First-principles data

Calculations on threefold-coordinated F in 3 nm HfO2 on 1.6 nm SiO2 with a −0.2 V dipole with PBEsol yield an EOT of 2.28 nm.